Calculated properties

Q: What does GGA-PBEsol give for SrHfN2 (space group P4/nmm)?
A: The V/N is 16.3 Å³/atom.

Q: What does AM05 give for Ti3RuZn4 (space group P4/mmm)?
A: The computed bandgap is 0.00 eV.

Task: estimate the vdW-DF3-opt2 result for Sr2Ag4AlPbGe2 (space group C2) (remark: doubtful: it includes the strain energy of another functional's geometry).
Answer: E_f -0.32 eV atom⁻¹

Experimentally, SiC (4H, P63mc) at ambient pressure has a density of 3.2 g/cm³.
Q: What does r²SCAN give for SiC (space group Imm2) (at 8 GPa)?
A: The a is 3.033 Å, the b lattice parameter is 5.580 Å, the lattice parameter c is 5.131 Å, the crystallographic density D_x is 3.067 g/cm3, the mean nearest-neighbour (NN) spacing is 1.731 Å and the d_min(C–first shell) is 1.607 Å.

Q: What does PET-OMAD-S (machine-learned potential) give for InGaPAs (space group P3m1) (remark: without LO-TO splitting)?
A: The maximum zone-center phonon frequency (no LO-TO splitting) is 348 cm⁻¹.

Task: estimate the GGA-PBEsol result for CGe9Si2 (space group P3m1).
Answer: bulk elastic modulus 79 GPa

Q: What does PET-OMat-S (machine-learned potential) give for cubic double perovskite strontium aluminum niobate (uniaxial [110] strain of -0.8%)?
A: The elastic strain energy is 0.621 meV/atom and the uniaxial tensile stress (negative in compression) is -2.057 GPa.

Task: estimate the HISS+SOC result for SnGe7Si4 (space group P1) (ε_biax = -1.6% in the (001) plane).
Answer: V/N 21.8 Å³/atom

Q: What does r2SCAN0 give for Zr4Pt3NiGe4 (space group R3m)?
A: The computed smallest valence-to-conduction band gap at the same k-point is 2.562 eV.

Q: What does mBEEF give for ZrRu3B (space group Pm-3m)?
A: The V/N is 13.6 Å³/atom.

Q: What does HSE give for LiCdSeI (space group R3m)?
A: The V/N is 30.5 Å³/atom.

Task: estimate the r²SCAN result for Sr2FeO2F2 (space group I4/mmm) (-1.2% uniaxial strain along [110]).
Answer: net magnetic moment μ 0.54 μB per atom

Task: estimate the WC result for TiAg2Au (space group I4/mmm) (remark: without LO-TO splitting).
Answer: maximum zone-center phonon frequency (no LO-TO splitting) 223 cm⁻¹

Task: estimate the vdW-DF2 result for AlB4N5 (space group I-4).
Answer: effective mass of electrons 0.43 m0

Task: estimate the r2SCAN+SOC result for CaAu4P2 (space group R-3m).
Answer: V/N 18.9 Å³/atom

Q: What does r²SCAN give for Tl2SeSO5 (space group P1)?
A: The E_f is -1.00 eV atom⁻¹.

As measured, unstrained FeB (Pnma) has a band gap of 0 eV (a metal, no gap).
Task: estimate the WC result for FeB (space group Cmcm) (+2.4% biaxial strain in the (001) plane, other dimensions held).
Answer: computed bandgap 0.00 eV

Task: estimate the HSE result for Y2AsO2 (space group I4/mmm).
Answer: V/N 18.2 Å³/atom

Task: estimate the PET-OMAD-S (machine-learned potential) result for ZrSi3C4 (space group Amm2) (remark: without LO-TO splitting).
Answer: maximum zone-center phonon frequency (no LO-TO splitting) 821 cm⁻¹

Task: estimate the DFT-LDA result for CaLaAuNi (space group Amm2).
Answer: V/N 22.7 Å³/atom

Task: estimate the DFT-LDA result for SiSn (space group R-3m).
Answer: lowest zone-centre optic mode frequency (negative when imaginary) 32.56 cm⁻¹

Q: What does MVS give for NaLiAg2HfS4 (space group P-42m) (+2% biaxial strain in the (001) plane, other dimensions held)?
A: The computed smallest valence-to-conduction band gap at the same k-point is 3.320 eV.

Task: estimate the PET-OMat-S (machine-learned potential) result for ZnHg3TeSe3 (space group Cm).
Answer: shear modulus (VRH average) 16.26 GPa, Hill Young's modulus E_H 43.16 GPa, isotropic Poisson ratio (VRH) 0.328, speed of sound (longitudinal, polycrystalline) 2.994 km/s, polycrystalline shear wave velocity 1.517 km/s and θ_D from the mean sound velocity 162.4 K

Q: What does HSE give for Sc2V2O7 (space group C2/m)?
A: The E_f is -3.11 eV atom⁻¹.